First-principles data

Ti3P-type Nb3Si in P42/n by rev-vdW-DF2 => highest phonon wavenumber, LO-TO splitting not included 411 cm⁻¹, zero-point vibrational energy 0.040 eV per atom, lattice vibrational entropy at T = 298 K per mol of formula units 111.5 J/(mol K)
δ-Al3Ni2 by rev-vdW-DF2 => highest phonon wavenumber, LO-TO splitting not included 387 cm⁻¹, zero-point vibrational energy 0.045 eV per atom, lattice vibrational entropy at T = 298 K per mol of formula units 120.1 J/(mol K)
cubic F3Ti by rev-vdW-DF2 (remark: open d shells are described poorly without a U) => highest phonon wavenumber, LO-TO splitting not included 507 cm⁻¹, zero-point vibrational energy 0.052 eV per atom, lattice vibrational entropy at T = 298 K per mol of formula units 93.7 J/(mol K)
anti-CdI2-type OTi2 by rev-vdW-DF2 => highest phonon wavenumber, LO-TO splitting not included 491 cm⁻¹, zero-point vibrational energy 0.057 eV per atom, lattice vibrational entropy at T = 298 K per mol of formula units 58.3 J/(mol K)
BTi in Pnma, #62 by rev-vdW-DF2 => highest phonon wavenumber, LO-TO splitting not included 766 cm⁻¹, zero-point vibrational energy 0.078 eV per atom, lattice vibrational entropy at T = 298 K per mol of formula units 27.6 J/(mol K)
Nb12O29 in C2/m, #12 by rev-vdW-DF2 (remark: has imaginary modes; open d shells are described poorly without a U) => highest phonon wavenumber, LO-TO splitting not included 970 cm⁻¹, zero-point vibrational energy 0.067 eV per atom, lattice vibrational entropy at T = 298 K per mol of formula units 803.1 J/(mol K)
AlSc2 in P63/mmc, #194 by rev-vdW-DF2 => highest phonon wavenumber, LO-TO splitting not included 310 cm⁻¹, zero-point vibrational energy 0.035 eV per atom, lattice vibrational entropy at T = 298 K per mol of formula units 92.1 J/(mol K)
epsilon-ZrH2 in I4/mmm by rev-vdW-DF2 => highest phonon wavenumber, LO-TO splitting not included 1322 cm⁻¹, zero-point vibrational energy 0.156 eV per atom, lattice vibrational entropy at T = 298 K per mol of formula units 34.1 J/(mol K)